formula & symmetry & system & functional & remark & result \\
\hline
monoclinic ZrO₂ & P2₁/c, monoclinic & F–H defect pair (Fᵢ–Hᵢ), charge 0, atom: O with 1 H at 0.97 Å, 3 Zr at 2.21 to 2.37 Å, 1 F at 2.27 Å and 2 O at 2.51 to 2.69 Å, 1.0 Å from the defect & PBEsol ΔSCF on r2SCAN geometries & such values missed their lab check & O 1s core-level shift relative to the same site in the perfect crystal 1.71 eV; O 1s XPS chemical shift vs. the mean of all oxygen sites in the defect-free crystal 1.49 eV \\
hydroxyl-covered (0001) face of alpha-Al₂O₃ bearing 15.3 bridged OH groups per square nanometre & - & O atom (in C4H10AlO; bonded to C and Al; accepting an H bond from O) of the adsorbed product of the step O-H* + AlMe2(OiPr) → O-AlMe(OiPr)* + CH4, surface coverage 0.73 nm⁻² & HSE06 ΔSCF on r2SCAN+rVV10 geometries & not checked against measurements; the product may have lower forms & O 1s core-level shift with respect to O bound to C and Al in gaseous dimethylaluminum isopropoxide -1.95 eV \\
low-density amorphous structure of InGaZnO₄ at 5.53 grams per cubic centimetre & - & O atom (neighbours Zn at 1.88 Å (which has 2 O), Zn at 1.89 Å (4 O), In at 2.14 Å (5 O); 3.3 Å from the defect) at an O vacancy (charge 0; the missing O was bonded to 2 In, 1 Ga and 1 Zn; nearest metals Zn at 1.5 Å, Ga at 1.6 Å, In at 2.3 Å, In at 2.6 Å and Zn at 3.8 Å) & r2SCAN ΔSCF & not checked against measurements; a learned potential made the glass & O 1s core-level shift (CLS) from the mean O binding energy in the pristine film -0.42 eV \\
amorphous In-Ga-Zn oxide (In:Ga:Zn = 2:1:3) & - & O atom (of a hydroxyl; neighbours Zn at 1.97 Å (which has 4 O), Ga at 2.18 Å (5 O), In at 2.26 Å (6 O); H at 1.009 Å; 1.01 Å from the defect) at interstitial H (charge -1; as a hydroxyl; nearest metals Ga at 2.4 Å, Zn at 2.5 Å, Zn at 2.5 Å, In at 2.5 Å and Zn at 2.6 Å) & r2SCAN ΔSCF & a learned potential made the glass; it may ionize in a larger cell; metals trap two of the electrons, and in HSE06 such forms are almost never as stable as charge +1; includes a lasting rearrangement of the glass; without the cell's charged background, about 0.2 eV higher per unit of positive charge & O 1s core-level shift (CLS) from the mean O binding energy in the pristine film 0.93 eV \\